Calculated properties

a-In-Ga-O (cation ratio In:Ga = 2:1), Ga atom (bonded to 4 O; 1.99 Å from the defect) at an O vacancy (charge +2; the missing O was bonded to 2 In and 1 Ga; nearest metals Ga at 2.0 Å, In at 2.3 Å, In at 2.6 Å, Ga at 2.9 Å and Ga at 3.7 Å)
functional: r2SCAN meta-GGA
remark: such values missed their lab check; a learned potential made the glass
⁷¹Ga NMR quadrupolar coupling parameter C_Q: -13.5 MHz
quadrupole asymmetry parameter η: 0.78

Ni$_{2}$Si in Pnma, vacancy-mediated iron diffusion, substitutional on the Ni site, paired with a Ni vacancy, b < a < c setting, chemical potentials limited by the elemental phases or spontaneous vacancy formation, competing compounds neglected
functional: PBEsol on r2SCAN geometries
remark: the same calculation in r2SCAN missed its lab check; diffusion in real samples may be far faster
activation energy for diffusion including vacancy formation in the nickel-rich limit: 2.59 eV
activation energy for diffusion including vacancy formation in the silicon-rich limit: 1.65 eV

a-Ga-Zn-O (cation ratio Ga:Zn = 2:1), O atom (bonded to 2 Ga and 1 Zn; 3.33 Å from the defect) at an O vacancy (charge 0; the missing O was bonded to 2 Ga and 1 Zn; nearest metals Ga at 1.6 Å, Zn at 1.8 Å, Ga at 2.3 Å, Ga at 2.5 Å and Zn at 3.4 Å)
functional: HSE06 on r2SCAN geometries
remark: such values missed their lab check; a learned potential made the glass
¹⁷O QCC (C_Q): 5.50 MHz

N-vacancy defect near the interface between Si$_{4}$O$_{5}$N$_{2}$ and Si(001), 1.7 Å from interface 1 in a-Si$_{4}$O$_{5}$N$_{2}$, coordinated by 3 Si
functional: HISS
remark: one site in one model; the carrier is trapped on other atoms nearby; its rebonding leaves an atom further out short of a bond; not converged with the cell's size; the same calculation in HSE06 missed its lab check
disproportionation energy U_eff for 2 D^q → D^(q+1) + D^(q−1), q = 0: 0.20 eV

C in Fd$\bar{3}$m, aluminum-hydrogen pair ($\mathrm{Al_{C}}$–$\mathrm{H_{i}}$), N↑ − N↓ equivalent to 0 μB at q = 0 and 1 μB at q = -1
functional: DD-r2SCAN
remark: the pair isn't bound at some charges; one vibration describes it poorly; from an extrapolated curve; such values missed their lab check
Huang–Rhys factor for lattice relaxation after the charge-state change 0 → -1, evaluated in charge state -1: 27

aqueous oxidation of the Si-B bond of Si(OH)3-BH3⁻ (a cluster model of boron-doped silicon) by HO2⁻, extra explicit H2O: 3, etchant: 1 mol/L, mechanism: one-step oxidation
functional: ωB97M-V/C-PCM//B3LYP-D4
remark: this method missed its lab check; the change with temperature is unreliable; continuum solvation is poor at so high a charge
base-10 logarithm of the per-bond Eyring rate in s⁻¹ at 80 °C and an etchant concentration of 1 mol L⁻¹: -1.5

non-crystalline HfO$_{2}$ confined between the (001) faces of two Ti$_{3}$AlC electrodes, Al atom (bonded to 1 O at 1.85 Å and 6 Ti at 2.73 to 2.85 Å; bonded to the added O; 0.3 Å into the electrode from the electrode's outer plane) at interstitial O (1.2 Å outside the electrode's outer plane) in a stack
functional: r2SCAN meta-GGA
remark: one small model of the interface; includes a wider rearrangement of the stack; the stack's own moments are left out
ground-state QTAIM charge of Al: -0.38 e

Pd$_{2}$Si in P$\bar{6}$2m, germanium diffusing interstitially
functional: r2SCAN meta-GGA
net Bader charge of the Ge atom in the transition state: 0.39 e
magnetic moment of Ge at the transition state: 0 μ_B
transition-state relaxation volume: 26.0 Å^3
shortest Ge-Pd interatomic distance at the saddle point: 2.44 Å
shortest Ge-Si interatomic distance at the saddle point: 2.84 Å

Al vacancy in the interfacial region of pseudomorphic Al$_{0.5}$Ga$_{0.5}$N on GaN(0001), d = 6.0 Å into Al$_{0.5}$Ga$_{0.5}$N from interface 2, (000$\bar{1}$) N-face of GaN abutting Al$_{0.5}$Ga$_{0.5}$N, NN: 4 N
functional: HISS
remark: one site in one model; a metastable level in HSE06; the defect moves or rebonds away from this site; a broken-symmetry spin state; the same calculation in HSE06 missed its lab check
trap energy E$_{T}$ − E$_{V}$ for the +2/+1 transition, with respect to the GaN valence band: 0.35 eV

amorphous phase of In-Ga-Zn-O with 5:1:3 cation stoichiometry, O atom (bonded to 2 In and 2 Zn; to 3 In and 1 Zn without the defect; 3.35 Å from the defect) at an O vacancy with one H 3.7 Å away (charge +1; as H on metal; the missing O was bonded to 3 In and 1 Zn; the metals nearest to the vacant site are Zn at 1.6 Å, In at 2.1 Å, In at 2.6 Å, Zn at 3.0 Å and In at 3.0 Å)
functional: LAK on r2SCAN geometries
remark: such values missed their lab check; a learned potential made the glass
¹⁷O QCC (C_Q): 4.34 MHz

bixbyite In$_{2}$O$_{3}$, tungsten-zinc pair ($\mathrm{W_{In}}$–$\mathrm{Zn_{In}}$), +2 charge state, on the indium site with 6 oxygen neighbors between 2.13 and 2.23 Å
functional: r2SCAN meta-GGA
remark: such values missed their lab check
ΔE$_{B}$(O 1s) w.r.t. perfect bulk (initial-state approx., 1 atom, 1.3 Å from defect center): 1.74 eV
ΔE$_{B}$(O 1s) w.r.t. perfect bulk (initial-state approx., 1 atom, 1.6 Å from defect center): 1.07 eV
ΔE$_{B}$(O 1s) w.r.t. perfect bulk (initial-state approx., 1 atom, 2.5 Å from defect center): 1.62 eV
ΔE$_{B}$(O 1s) w.r.t. perfect bulk (initial-state approx., 1 atom, 2.6 Å from defect center): 0.56 eV
ΔE$_{B}$(O 1s) w.r.t. perfect bulk (initial-state approx., 1 atom, 2.7 Å from defect center): 0.57 eV
ΔE$_{B}$(O 1s) w.r.t. perfect bulk (initial-state approx., 1 atom, 2.9 Å from defect center): 0.59 eV

a-In-Zn-O (cation ratio In:Zn = 1:3), In atom (bonded to 5 O at 2.09 to 2.15 Å), quenched sample no. 7, free of defects
functional: r2SCAN with semicore states
remark: such values missed their lab check, which had only other elements; a learned potential made the glass
¹¹⁵In nuclear quadrupole coupling constant (C_Q): 223 MHz

VSi2 in P6222, (10-11) surface, C40 structure, 16.7 Å slab, relaxed in the 1×1 cell, a corrugated cut whose sides interlock by 0.03 Å, with Si outermost on both sides, for the Si atom 0.50 Å below the outermost atom
functional: r2SCAN meta-GGA
remark: r2SCAN probably overstates the clean faces' magnetism
outward displacement from the ideal bulk position: -0.01 Å
lateral atomic relaxation from the bulk-truncated position: 0.04 Å
QTAIM atomic charge: -0.39 e
shortest Si-Si interatomic distance: 2.481 Å

hydroxylated α-Al$_{2}$O$_{3}$(0001) (15.3 bridging OH/nm²), band of the antisymmetric Si-O stretch of O bonded to C and Si (one mode per cell) at the reacting site after the step O-H* + SiPh(OMe)3 → O-SiPh(OMe)2* + MeOH, cell covering 1.4 square nanometres
functional: DFT (PBEsol)
remark: not checked against measurements; the product may have lower forms; rough, from few k-points
in-plane infrared intensity I$_{x}$ + I$_{y}$ per cell: 480 km/mol

bare NiSi (010) substrate (Pnma axes, b < a, c), surface Ni atom (bonded to 4 Si, and to Zr of the adsorbate; 0.1 Å below the adsorbate-free surface's top heavy atom) beside intact adsorbed Zr(NMe2)4, adsorbed at a surface density of 0.44 × 10¹⁴ per cm²
functional: PBEsol ΔSCF on r2SCAN+rVV10 geometries
remark: its lab check passed, but had no case like this; the thin slab distorts; the surface is metastable, as it has a lower form; partly dissociated, with a bond stretched by over 18%; its calibration, in a metal, may not carry over
Ni 2p3/2 core-level binding energy (CLBE, Fermi-level reference, aligned to one measured peak): 853.06 eV

m-HfO$_{2}$($\bar{1}$11) fluorinated to 18.3 F atoms/nm², one impact of a neutral 25 eV Ar atom, incident at 55° from the normal, on a line that passes 1.85 Å from F 1.2 Å above the top and 0.91 Å from F 0.9 Å above the top, slab at 0 K
functional: r2SCAN molecular dynamics
remark: the total energy wasn't well conserved; one trajectory, not a mean
kinetic energy of the atoms remaining in or on the target in the last MD frame (280 fs): 6.98 eV
potential energy change at the end of the simulation (280 fs): 9.03 eV
energy transferred to the surrounding solid, modelled by damping, over the full 280 fs trajectory: 6.45 eV

SiH(SiH$_{3}$)(OH)-SiH$_{3}$ + HF + H$_{3}$O⁺ (aqueous Si–Si cleavage, Si cluster model), associative mechanism, not the lowest pathway located, 3 additional explicit waters, preformed etchant complex at 1 mol/L
functional: DLPNO-CCSD(T)/CBS//B3LYP-D4 plus ωB97M-V/SMD solvation
remark: this method missed its lab check
ΔG‡ at 25 °C (maximum rise in G from the reactants or any prior minimum): 122.9 kJ mol⁻¹

reaction Rh(cyclo[CCH2CH2CHCHCH2CH2CH])(acac)* → Rh(acac)* + cyclo[CCH2CH2CHCHCH2CH2CH]* on Rh(211), acac: acetylacetonate
functional: rev-vdW-DF2
imaginary frequency of the transition state (magnitude, rigid slab): 106 cm⁻¹
transition-state net Bader charge of the adsorbate: -0.68 e
ΔZPE‡ (forward): 0.00 eV

transition state of the gas-phase insertion Ti(CH3)2Cp2 + SiCl2 → Ti(SiCl2CH3)(CH3)Cp2, reaction path with 2S+1 = 1
functional: ωB97X-D3(BJ)
Ti···C separation in the bond undergoing cleavage: 2.16 Å
breaking-bond Ti-C MBO: 1.05
r(Ti–Si) for the bond being formed: 3.89 Å
Mayer bond index for the forming Ti-Si bond: 0.08
r(Si–C) for the bond being formed: 3.14 Å
Mayer bond index for the forming Si-C bond: 0.08

amorphous phase of In-Ga-Zn-O with 2:3:1 cation stoichiometry, Ga atom (bonded to 4 O; 2.99 Å from the defect) at interstitial H (charge +1; as a hydroxyl; nearest metals Ga at 2.3 Å, Ga at 2.6 Å, In at 2.6 Å, In at 3.0 Å and Ga at 3.0 Å)
functional: r2SCAN meta-GGA
remark: not checked against measurements; a learned potential made the glass; without the cell's charged background, about 0.2 eV higher per unit of positive charge; with the core hole its sign may differ
initial-state ΔBE(Ga 1s) vs. the Ga mean in the defect-free film: 0.08 eV
change in the atom's initial-state Ga 1s binding energy on introducing the defect: 0.02 eV

H-covered InN(0001) surface, reaction H2O(g) + H* → OH* + H2(g) (exchange with a surface group; the molecule's H atom bonds to the surface group's H atom, and the rest of the molecule stays on the surface) at a surface In atom, 0.75 ML H coverage, 1.30 nm² surface cell
functional: ωB97M-V//r2SCAN+rVV10
remark: not checked against measurements
adsorption energy before reaction, E(adsorbed) − E(separated): -1.18 eV
E$_{rxn}$ (separated products vs. separated reactants): -0.54 eV
energy of reaction from isolated reactants to adsorbed products, before any product desorbs: -0.65 eV
product desorption energy: 0.11 eV

OZn, silver-lithium pair ($\mathrm{Ag_{Zn}}$–$\mathrm{Li_{i}}$), charge +1, spin 1/2, about Cs symmetry, nucleus: Li with 3 O at 1.83 to 1.95 Å, 5 Zn at 2.42 to 2.59 Å and 1 Ag at 2.60 Å, part of the defect, 2.6 Å from the atom with the most spin
functional: HSE06 hybrid DFT
smallest-magnitude principal component of the ⁷Li HFC tensor: -0.47 MHz
⁷Li A-tensor eigenvalue with the second-largest absolute value: -1.65 MHz
largest-magnitude principal value of the ⁷Li hyperfine tensor: -3.17 MHz

the gas-phase dissociative ionization e⁻ + Cu(nacnac)(NCMe) → Cu(nacnac)⁺ + MeCN + 2 e⁻, NCMe: acetonitrile, nacnac: N,N'-dimethyl-2,4-pentanediiminato
functional: PBE0-D3(BJ)//ωB97X-D3(BJ)
remark: not checked against measurements
reaction threshold energy from thermochemistry at 0 K: 7.60 eV

wet-etch step in which aqueous F⁻ breaks the Ti-O bond of the TiO$_{2}$ cluster model Ti(OH)F$_{2}$-OTi(OH)$_{3}$, 3 additional explicit waters, etchant concentration 1 mol/L, via initial coordination of the entering group to the metal
functional: LC-ωPBE-D3(BJ)/SMD//B3LYP-D4
remark: this method missed its lab check; the metal has fewer neighbors than in many solids, so may react far more easily than its film; the metal may hold too few waters; ωB97M-V's barriers on metals are below measured ones; forms with a further bridge, which can be much lower, were left out
ΔG‡ at 25 °C (maximum rise in G from the reactants or any prior minimum): 37.7 kJ mol⁻¹
base-10 logarithm of the per-bond Eyring rate in s⁻¹ at 25 °C and an etchant concentration of 1 mol L⁻¹: 6.2